According to r2SCAN+rVV10, the reaction Zr-O + NH3 → Zr-NH2 + H-O of one molecule with one Zr-O bond in ZrSiO4 in non-crystalline form (saddle-point configuration, typical Zr–O bond 2.19 Å, attacked Zr with 7 O, leaving O bonded to 1 Si and 2 Zr, angles to the bond 102° and 105°) (remark: a learned potential made the glass; other bonds change too; leaves out any barrier to the bond's final parting) has a q_Bader(attacked Zr) of 2.60 e, a q_Bader(leaving O) of -1.49 e, a partial charge (Bader) on the molecule's N of -1.48 e and a Bader charge on the transferred H atom of 0.64 e.